Calculated properties

Q: What does LDA + Kubo-Greenwood on PBEsol geometries give for Mo₃₅Al₆₅ (amorphous) (melt-quenched, frozen ions) (remark: the same calculation in r2SCAN missed its lab check on glasses; a learned potential made the glass)?
A: The residual electrical resistivity ρ_res is 240 μΩ·cm.

Q: What does HSE06 on r2SCAN geometries give for an O atom (neighbours Ga at 1.83 Å (which has 4 O), Zn at 1.97 Å (4 O), In at 2.16 Å (4 O); 4.45 Å from the defect) at an O vacancy holding one H (charge 0; as H on metal; the missing O was bonded to 1 In, 1 Ga and 2 Zn; nearest metals Ga at 1.6 Å, Zn at 1.9 Å, In at 2.6 Å, Zn at 2.6 Å and Zn at 3.6 Å) in amorphous oxide with a metal composition of In:Ga:Zn = 1:3:2 (remark: not checked against measurements; a learned potential made the glass; it may ionize in a larger cell; this form is never the stable one in HSE06)?
A: The Fermi contact coupling A_iso of ¹⁷O is -84.0 MHz, the smallest-magnitude principal value of the ¹⁷O hyperfine tensor is -73.0 MHz, the intermediate-magnitude principal value of the ¹⁷O hyperfine tensor is -73.0 MHz and the largest-magnitude principal value of the ¹⁷O hyperfine tensor is -106 MHz.

Task: estimate the TASK on r2SCAN+rVV10 geometries result for P-doped 2H-MoSe₂ (P63/mmc) with 2.08% of Se sites substituted (6.7×10²⁰ cm⁻³) (bulk layered material, ordered neutral dopants, lattice constants fixed at pristine r2SCAN+rVV10 values, SOC neglected) (remark: not checked against measurements; the mass is rough, as the band is strongly mixed).
Answer: Fermi velocity relative to that of the undoped band, corrected for supercell zone folding 0.96

Task: estimate the one-shot HSE06 on r2SCAN+rVV10 orbitals and geometries result for a vacuum-separated Hf₀.₅Zr₀.₅O₂ (010) slab containing 6 cation layers and constructed from the monoclinic structure (space group P21/c) (4 H₂O adsorbed on each side of the slab per 27 Å² cell, alternating Hf and Zr cation planes) (remark: the same calculation in r2SCAN+rVV10 missed its lab check).
Answer: surface energy γ (mean of both faces, relative to the crystal and free H2O at 0 K) -0.74 J m⁻² and [E(slab + n H₂O) − E(bare slab) − n E(H₂O)]/n -0.871 eV

Q: What does HSE06 on r2SCAN geometries give for a Zn atom (bonded to 4 O and 1 H; to 4 O without the defect; 2.00 Å from the defect) at an O vacancy holding one H (charge +1; as H on metal; the missing O was bonded to 1 Ga and 2 Zn; nearest metals Ga at 1.5 Å, Zn at 2.0 Å, Zn at 2.6 Å, Ga at 2.9 Å and Ga at 2.9 Å) in a-InGaZnO₄ (cooling rate 3 K/ps) (remark: such values missed their lab check; a learned potential made the glass; includes a lasting rearrangement of the glass)?
A: The C_Q (e²qQ/h) of ⁶⁷Zn is -17.6 MHz.

Task: estimate the ωB97M-V//r2SCAN+rVV10 result for the reaction Ni* + 2 F* + Sn(acac)2(g) → Ni vacancy + NiF(acac)(g) + SnF(acac)(g) at a top Ni atom (originally bonded to 5 F) on (110)-oriented NiF₂ surface (cell area 1.20 nm²) (remark: r2SCAN+rVV10 missed its lab check on which materials etch).
Answer: overall reaction energy per removed atom 4.64 eV

Q: What does rev-vdW-DF2 give for C2 adsorbed on Mo/N-terminated β-Mo2N(001)?
A: The net QTAIM charge on the adsorbate is -1.23 e, the work function change upon adsorption at one adsorbate per 1.08 nm² is 0.31 eV and the highest harmonic wavenumber of the adsorbate is 1478 cm-1.

Q: What does r2SCAN meta-GGA give for a Ga atom (neighbours O at 1.87, 1.88 and 1.97 Å; H at 1.57 Å; nearest metal Ga at 3.07 Å; 1.57 Å from the defect) at interstitial H (charge -1; as H on metal; nearest metals Ga at 1.6 Å, Ga at 2.2 Å, Ga at 2.5 Å, Ga at 2.6 Å and Ga at 3.2 Å) in amorphous Ga₂O₃ (a-Ga₂O₃) (remark: not checked against measurements; a learned potential made the glass; usually not the lowest form at this charge; includes a lasting rearrangement of the glass; without the cell's charged background, about 0.2 eV higher per unit of positive charge; with the core hole its sign may differ)?
A: The initial-state Ga 1s core-level shift (CLS) from the mean Ga binding energy in the defect-free film is 0.26 eV and the Ga 1s BE shift (initial state only, same atom, defective minus pristine) is 0.01 eV.

Task: estimate the r2SCAN meta-GGA result for the (10-12)[1-210] symmetric tilt grain boundary in hcp Ru (remark: not checked against measurements).
Answer: work of separation 5.69 J m⁻²

Q: What does dielectric-dependent r2SCAN hybrid on r2SCAN geometries give for the N monovacancy at a mixed-type threading dislocation (b = a + c) in hexagonal Ga1 N1 in #186 (b = (1/3)⟨11-23⟩, u = [0001], gliding on (1-100), lowest-energy core of those found, linear defect density 1/(10.4 Å)) (remark: the same calculation in r2SCAN missed its lab check in Si; may not be converged with the cell's size)?
A: The defect–dislocation binding energy for q = +1, positive for attraction is 2.89 eV.

Q: What does r2SCAN + Landauer transport give for the (311) twin boundary in C11b WSi2 (remark: this method missed its lab check on pure metals' clean boundaries; sensitive to the cell, as the crystal has few channels; may not be converged)?
A: The specific resistance (resistance × area) is 14.7 fΩ m², the mean electron reflection probability is 66.4 % and the G/A (Landauer) is 0.04530 ×10¹⁵ S/m².

Q: What does r2SCAN on r2SCAN+rVV10 geometries give for a C atom (bonded to 3 H and N; one of 4 alike) of intact adsorbed SiMe2(NMe2)2 on hydroxylated (-111) surface of monoclinic HfO₂ with 2.3 terminal and 2.3 bridging OH groups per nm² (0.76 nm⁻² coverage)?
A: The ground-state Bader charge of C is 0.27 e, the final-state partial charge on C from Bader analysis, including the charge of the core hole is -0.82 e, the core-hole-induced increase in the adsorbate's Bader electron count (overestimates CT) is 0.12 and the CLS_max − CLS_min for C 1s over like atoms (initial state) is 0.27 eV.

Task: estimate the rev-vdW-DF2 result for outward diffusion of F at the Si-terminated C54-TiSi2(111) surface (axes a < b < c, the most weakly bound atom of an adsorbed layer of 10.3 F atoms/nm² (7 per cell), with the others left on the surface, from its most stable site up to 2.15 Å deep to that on the surface) (remark: not checked against measurements; the clean surface is partly reconstructed; the layer reconstructs the surface, and other reconstructions may be lower; a whole plane shifted sideways, so it may depend on the slab's size; the saddle leads to a state with a displaced host atom).
Answer: effective barrier for the overall process, ZPE not included 0.39 eV, zero-point vibrational energy (ZPVE) correction to the barrier height -0.02 eV and pre-exp. factor (300 °C) 7e+12 s⁻¹

Q: What does LAK + Boltzmann transport with a constant relaxation time give for cubic In1 Pd1 in #221 (structure optimized with r2SCAN) (remark: the same calculation in r2SCAN missed its lab check on Hall coefficients for a constant mean free path)?
A: The ordinary low-field Hall coefficient R_H at 295 K (negative for electrons) is 0.496 ×10⁻¹⁰ m³/C.

Q: What does rev-vdW-DF2 give for Pd_6 on fully CH₃-terminated Si(111) (one CH₃ on each top Si atom) (minimum-energy configuration found, non-reacted with the surface) (remark: the same calculation in r2SCAN+rVV10 missed its lab check; may include a change of the surface itself; an atom lies within the surface; includes the cost of raising sunken adatoms to the surface; rests on an intact structure that is metastable against reacting with the surface)?
A: The energy per atom to break the cluster up completely into isolated adatoms on the surface is -0.85 eV and the E_(N−1) + E_1 − E_N (adsorbed clusters and isolated adatom) is -0.53 eV.

Q: What does CCSD(T)//ωB97X-D3(BJ) give for electron-impact ion-pair formation from gas-phase LaBr₂(NH₂) giving LaBr(NH₂)⁺ and Br⁻ (remark: not checked against measurements)?
A: The E_th (thermochemical, 0 K) is 6.86 eV.

Q: What does rev-vdW-DF2 give for AlClI on the Al/Co-terminated (110) surface of CoAl (remark: this method missed its lab check; a bond is so stretched that an adsorbate may be little more than its pieces; some starts fell apart, so it may be short-lived)?
A: The E_form using solid Al and HCl, HI and H₂ gases as references is -4.62 eV.

Task: estimate the harmonic transition-state theory on RPBE//rev-vdW-DF2 result for the reaction COH* → OH* + C* on Mo(111).
Answer: log10 of the forward rate constant in s⁻¹ at 200 °C 10.3, log10 of the forward rate constant in s⁻¹ at 300 °C 10.8, log10 of the forward rate constant in s⁻¹ at 400 °C 11.2 and log10 k_b (s⁻¹ per site, unit coverages) at 300 °C -0.5

Q: What does PBE0-D3(BJ)//ωB97X-D3(BJ) give for the gas-phase abstraction ZrCl4 + H → ZrCl3 + HCl (remark: the same calculation in ωB97M-V missed its lab check on activation energies; the saddle lies below the separated products)?
A: The enthalpy barrier at 298 K with respect to the free reactants on the doublet potential energy surface is 41.9 kJ/mol.

Task: estimate the r2SCAN ΔSCF result for a Ga atom (with a share of the trapped electrons; neighbours O at 1.88, 1.90 and 1.94 Å; nearest metal Ga at 2.36 Å; 1.5 Å from the defect) at an O vacancy (charge 0; the missing O was bonded to 3 Ga; nearest metals Ga at 1.5 Å, Ga at 1.7 Å, Ga at 2.7 Å, Zn at 3.1 Å and Zn at 3.2 Å) in amorphous Ga-Zn mixed oxide with a molar Ga-to-Zn ratio of 1:1 (remark: not checked against measurements; a learned potential made the glass).
Answer: Ga 2p XPS binding energy shift vs. the mean over Ga atoms in the defect-free film -0.27 eV

Task: estimate the r2SCAN meta-GGA result for substitutional La on the Cu site at the maximum of the generalized stacking fault energy (GSFE) curve for 1/2[1-10] slip on the (110) plane in cubic Cu in #225 (remark: not checked against measurements; the reference site may not be converged).
Answer: segregation energy at the site closest to the fault plane (negative = bound) -0.970 eV

Q: What does r2SCAN on r2SCAN+rVV10 geometries give for a surface Ir atom (bonded to 9 Ir, and to Co of the adsorbate; level with the adsorbate-free surface's top heavy atom; one of 3 alike) beside reacted CoCp(CO)2 (split into C5H5Co (on Ir) and 2 × CO (on Ir)) on bare Ir(111) (coverage 0.98 per nm²) (remark: other products may be lower)?
A: The ground-state Bader charge of Ir is -0.12 e, the final-state partial charge on Ir from Bader analysis, including the charge of the core hole is -0.28 e and the CLS_max − CLS_min for Ir 4f7/2 over like atoms (initial state) is 0.10 eV.

Task: estimate the r2SCAN+rVV10 result for the ligand transfer Cl* + Sn(acac)2 → acac* + SnCl(acac), which hands acac to a top Mg atom (originally bonded to 5 Cl) on (10-14)-oriented MgCl₂ surface (cell area 1.56 nm²) (remark: not checked against measurements).
Answer: adsorption energy before reaction (negative if bound) -1.70 eV, energy of the separated products relative to the separated reactants -0.60 eV, E(adsorbed products) − E(separated reactants) -1.09 eV and desorption energy of the gaseous reaction product 0.49 eV

Task: estimate the HSE06 hybrid DFT result for Ti_Sn in rutile SnO₂ in #136 (charge +1, spin 1/2, about C2v symmetry, nucleus: Sn with 6 O at 2.05 to 2.10 Å, 4.76 Å from the atom with the most spin) (remark: the isotropic part lacks core polarization).
Answer: a_iso(¹¹⁹Sn) 10.7 MHz and ¹¹⁹Sn dipolar hyperfine coupling T (A∥ = a_iso + 2T) 0.40 MHz